Simulation summary

| Crystal | Symmetry | System | Method | Remark | Result |
|---|---|---|---|---|---|
| α-quartz germania | P3$_{1}$21 | (Al$_{\mathrm{Ge}}$ + N$_{\mathrm{O}}$) complex, charge +1, spin 1/2, about C1 symmetry, nucleus: Ge with 4 O at 1.71 to 1.77 Å, 4.21 Å from the atom with the most spin | r2SCAN on HSE06 geometries | the sign means little, as η is near 1 | C$_{Q}$(⁷³Ge) -22.3 MHz |
| wurtzite aluminum nitride | - | (Ge$_{\mathrm{Al}}$ + Hf$_{\mathrm{Al}}$) complex, charge -1, spin 1/2, about Cs symmetry, nucleus: Ge with 3 N at 1.99 to 2.00 Å and 1 Hf at 2.59 Å, part of the defect, 2.59 Å from the atom with the most spin | HSE06 hybrid DFT | - | C$_{Q}$(⁷³Ge) 62.9 MHz; EFG asymmetry (V$_{xx}$ − V$_{yy}$)/V$_{zz}$ 0.43; net spin within the atom's Voronoi cell 0.169 electrons; site-projected net spin of s character (PAW sphere) -0.019 electrons; p contribution to the site's PAW-sphere spin magnetisation 0.041 electrons; d-orbital spin population in the atom's PAW sphere 0.021 electrons |
| alpha-aluminum oxide | R$\bar{3}$c | (Ge$_{\mathrm{Al}}$ + La$_{\mathrm{Al}}$) complex, charge 0, spin 1/2, about C1 symmetry, nucleus: Ge with 6 O at 1.94 to 2.15 Å, part of the defect and with the most spin | PBEsol on HSE06 geometries | this charge is never the stable one | C$_{Q}$(⁷³Ge) 18.6 MHz; net spin within the atom's Voronoi cell 0.371 electrons |